DFT results

Calculations on the complex formed by an Al substitutional on Si and a C vacancy (Al_Si–V_C) in 4H-CSi (on the hexagonal site of C and the quasi-cubic site of Si, magnetic moment 0 μB at charge +1 and 1 μB at charge 0, metastable configuration at charge +1) with HISS (remark: such values missed their lab check) yield a vertical photoluminescence energy for electron capture at charge +1 of 0.93 eV, a vertical absorption energy for exciting an electron from the defect at charge 0 to the conduction band of 1.92 eV, a vertical luminescence energy for valence-band hole capture, initial defect charge 0 of 1.76 eV and an E_abs for hole photoemission to the valence band from q = +1 (vertical) of 2.75 eV.
With HSE06 hybrid DFT, we obtain for the complex formed by a Sc substitutional on Hf and an O vacancy (Sc_Hf–V_O) in ordered Hf0.5Zr0.5O2 (Pc) (O position, neighbour shell 2 Hf + 2 Zr averaging 2.19 Å, spin moment 1 μB at q = 0, 0 μB at q = -1, metastable at q = 0) (remark: the host also self-traps holes; such energies were too low in their lab check) a vertical luminescence energy for valence-band hole capture, initial defect charge -1 of 3.15 eV and an E_abs for hole photoemission to the valence band from q = 0 (vertical) of 4.99 eV.
Calculations on the complex formed by a C substitutional on O and an interstitial H atom (C_O–H_i) in beta-Ga2O3 (3-coordinate O site, mean O–Ga bond length 1.91 Å, spin-only moments 1 μB (charge +2) and 0 μB (charge +1), charge +1 in a higher-lying local minimum) with HISS (remark: it has rearranged away from the named sites; one charge is never the lowest (negative U); such values missed their lab check) yield a vertical photoluminescence energy for electron capture at charge +2 of 0.54 eV and a vertical absorption energy for exciting an electron from the defect at charge +1 to the conduction band of 4.45 eV.
With HISS, we obtain for the complex formed by a Sn substitutional on Si and an interstitial H atom (Sn_Si–H_i) in quartz (O2Si) (P3_221) (μ_tot(q = 0) = 1 μB, μ_tot(q = -1) = 0 μB) (remark: it has rearranged away from the named sites; such values missed their lab check) a vertical photoluminescence energy for electron capture at charge 0 of 1.87 eV, a vertical absorption energy for exciting an electron from the defect at charge -1 to the conduction band of 5.36 eV, a vertical luminescence energy for valence-band hole capture, initial defect charge -1 of 3.61 eV and an E_abs for hole photoemission to the valence band from q = 0 (vertical) of 7.11 eV.
With r2SCAN meta-GGA, we obtain for a Co substitutional on Ti (Co_Ti) in tetragonal O3SrTi (I4/mcm) (μ_tot(q = +1) = 2 μB, μ_tot(q = 0) = 1 μB) (remark: the same atoms are lower as another defect; the spin is unsure; depends on the cell's size; may include a distortion of the host itself; such energies were too low in their lab check) a vertical photoluminescence energy for electron capture at charge +1 of 1.26 eV and an E_abs for hole photoemission to the valence band from q = +1 (vertical) of 1.04 eV.
Calculations on the complex formed by an O vacancy and an interstitial H atom (V_O–H_i) in baddeleyite-type HfO2 (3-coordinate O site, mean O–Hf bond length 2.08 Å, spin-only moments 1 μB (charge +2) and 0 μB (charge +1), charge +2 in a higher-lying local minimum) with HSE06 hybrid DFT (remark: one charge is never the lowest (negative U); the pair isn't bound at some charges; such energies were too low in their lab check) yield a vertical photoluminescence energy for electron capture at charge +2 of 4.46 eV.
With HSE06 hybrid DFT, we obtain for an Ag substitutional on Al (Ag_Al) in α-Al2O3 (R-3c) (μ_tot(q = +2) = 0 μB, μ_tot(q = +1) = 1 μB) (remark: such energies were too low in their lab check) a vertical photoluminescence energy for electron capture at charge +2 of 6.24 eV and an E_abs for hole photoemission to the valence band from q = +2 (vertical) of 1.87 eV.
Calculations on Ge on Zn's site in ZnTe (F-43m) (net spin 1 μB at charge +1 and 0 μB at charge 0) with HISS (remark: such values missed their lab check) yield a vertical photoluminescence energy for electron capture at charge +1 of 1.33 eV, a vertical absorption energy for exciting an electron from the defect at charge 0 to the conduction band of 1.91 eV, a vertical luminescence energy for valence-band hole capture, initial defect charge 0 of 0.72 eV and an E_abs for hole photoemission to the valence band from q = +1 (vertical) of 1.30 eV.
With HSE06 hybrid DFT, we obtain for the complex formed by an interstitial O atom and an interstitial O atom (O_i–O_i) in β-N4Si3 (P6_3/m) (μ_tot(q = -1) = 1 μB, μ_tot(q = -2) = 0 μB) (remark: such energies were too low in their lab check) a vertical photoluminescence energy for electron capture at charge -1 of 1.79 eV, a vertical absorption energy for exciting an electron from the defect at charge -2 to the conduction band of 4.83 eV, a vertical luminescence energy for valence-band hole capture, initial defect charge -2 of 0.94 eV and an E_abs for hole photoemission to the valence band from q = -1 (vertical) of 3.97 eV.
With DD-r²SCAN, we obtain for a C substitutional on O (C_O) in rutile O2Sn (P4_2/mnm) (spin-polarized, total moment 1 μB at charge state +5 and 0 μB at charge state +4, not the lowest-energy structure but a metastable one at charge state +5) (remark: it has rearranged away from the named sites; one charge is never the lowest (negative U); the same atoms are lower as another defect; a lower electronic state was found; an unsure charge correction; such values missed their lab check) a vertical photoluminescence energy for electron capture at charge +5 of 1.18 eV and an E_abs for hole photoemission to the valence band from q = +5 (vertical) of 2.81 eV.
Calculations on a Se substitutional on O (Se_O) in cubic In2O3 (spin-polarized, total moment 1 μB at charge state +3 and 0 μB at charge state +2, not the lowest-energy structure but a metastable one at charge state +3) with DD-r²SCAN (remark: it has rearranged away from the named sites; one charge is never the lowest (negative U); such values missed their lab check) yield a vertical photoluminescence energy for electron capture at charge +3 of 2.13 eV.
With r2SCAN meta-GGA, we obtain for As on Si's site next to interstitial Cl in diamond cubic Si (Fd-3m) (net spin 1 μB at charge +1 and 0 μB at charge 0, in a metastable form at charge 0) (remark: one charge is never the lowest (negative U); such energies were too low in their lab check) a vertical photoluminescence energy for electron capture at charge +1 of 0.07 eV, a vertical absorption energy for exciting an electron from the defect at charge 0 to the conduction band of 0.49 eV, a vertical luminescence energy for valence-band hole capture, initial defect charge 0 of 0.28 eV and an E_abs for hole photoemission to the valence band from q = +1 (vertical) of 0.70 eV.
Calculations on a vanadium substitutional on Zn in zinc blende SZn (μ_tot(q = +1) = 2 μB, μ_tot(q = 0) = 3 μB) with DD-r²SCAN (remark: such values missed their lab check) yield a vertical photoluminescence energy for electron capture at charge +1 of 1.52 eV, a vertical absorption energy for exciting an electron from the defect at charge 0 to the conduction band of 2.56 eV, a vertical luminescence energy for valence-band hole capture, initial defect charge 0 of 1.38 eV and an E_abs for hole photoemission to the valence band from q = +1 (vertical) of 2.42 eV.
Calculations on an As substitutional on O (As_O) in m-O2Zr (3-coordinate O site, mean O–Zr bond length 2.09 Å, spin-only moments 1 μB (charge 0) and 0 μB (charge -1)) with DD-r²SCAN (remark: it has rearranged away from the named sites; one charge is never the lowest (negative U); the host also self-traps holes; such values missed their lab check) yield a vertical luminescence energy for valence-band hole capture, initial defect charge -1 of 2.87 eV and an E_abs for hole photoemission to the valence band from q = 0 (vertical) of 4.69 eV.
With HISS, we obtain for the complex formed by a Be substitutional on Ga and a Ga vacancy (Be_Ga–V_Ga) in hexagonal GaN (μ_tot(q = +2) = 2 μB, μ_tot(q = +1) = 1 μB) (remark: the same atoms are lower as another defect; such values missed their lab check) a vertical photoluminescence energy for electron capture at charge +2 of 2.24 eV, a vertical absorption energy for exciting an electron from the defect at charge +1 to the conduction band of 3.77 eV, a vertical luminescence energy for valence-band hole capture, initial defect charge +1 of 0.29 eV and an E_abs for hole photoemission to the valence band from q = +2 (vertical) of 1.82 eV.
Calculations on the complex formed by a Cu substitutional on Zn and a Zn vacancy (Cu_Zn–V_Zn) in B4 OZn (spin-polarized, total moment 2 μB at charge state -1 and 1 μB at charge state -2, not the lowest-energy structure but a metastable one at charge state -1) with HSE06 hybrid DFT (remark: such energies were too low in their lab check) yield a vertical photoluminescence energy for electron capture at charge -1 of 0.71 eV, a vertical absorption energy for exciting an electron from the defect at charge -2 to the conduction band of 1.97 eV, a vertical luminescence energy for valence-band hole capture, initial defect charge -2 of 0.57 eV and an E_abs for hole photoemission to the valence band from q = -1 (vertical) of 1.84 eV.
With HSE06 hybrid DFT, we obtain for Co on Mg's site in MgO (Fm-3m) (net spin 0 μB at charge +1 and 1 μB at charge 0, in a metastable form at charge 0) (remark: the spin is unsure; a lower electronic state was found; such energies were too low in their lab check) a vertical photoluminescence energy for electron capture at charge +1 of 2.40 eV, a vertical absorption energy for exciting an electron from the defect at charge 0 to the conduction band of 5.56 eV, a vertical luminescence energy for valence-band hole capture, initial defect charge 0 of 0.98 eV and an E_abs for hole photoemission to the valence band from q = +1 (vertical) of 4.14 eV.
Calculations on a Si-on-Hf antisite (Si_Hf) in hafnon (HfO4Si) (μ_tot(q = +2) = 2 μB, μ_tot(q = +1) = 1 μB) with HISS (remark: the same atoms are lower as another defect; such values missed their lab check) yield a vertical photoluminescence energy for electron capture at charge +2 of 5.76 eV and an E_abs for hole photoemission to the valence band from q = +2 (vertical) of 2.45 eV.
With r2SCAN meta-GGA, we obtain for interstitial Se in zinc-blende ZnSe (F-43m) (net spin 1 μB at charge +1 and 0 μB at charge 0) (remark: such energies were too low in their lab check) a vertical photoluminescence energy for electron capture at charge +1 of 1.40 eV and an E_abs for hole photoemission to the valence band from q = +1 (vertical) of 0.48 eV.
Calculations on an Y substitutional on Ti (Y_Ti) in anatase O2Ti (I4_1/amd) (μ_tot(q = 0) = 1 μB, μ_tot(q = -1) = 0 μB) with HISS (remark: the same atoms are lower as another defect; such values missed their lab check) yield a vertical photoluminescence energy for electron capture at charge 0 of 1.16 eV.
Calculations on Ge on C's site next to interstitial H in C (Fd-3m) (net spin 0 μB at charge +1 and 1 μB at charge 0) with DD-r²SCAN (remark: it has rearranged away from the named sites; the pair isn't bound at some charges; such values missed their lab check) yield a vertical photoluminescence energy for electron capture at charge +1 of 3.62 eV, a vertical absorption energy for exciting an electron from the defect at charge 0 to the conduction band of 4.31 eV, a vertical luminescence energy for valence-band hole capture, initial defect charge 0 of 1.28 eV and an E_abs for hole photoemission to the valence band from q = +1 (vertical) of 1.97 eV.
Calculations on an As-on-Ga antisite (As_Ga) in CuAu-type In0.5Ga0.5As (μ_tot(q = +2) = 0 μB, μ_tot(q = +1) = 1 μB) with r2SCAN meta-GGA (remark: such energies were too low in their lab check) yield a vertical photoluminescence energy for electron capture at charge +2 of 0.13 eV and an E_abs for hole photoemission to the valence band from q = +2 (vertical) of 0.17 eV.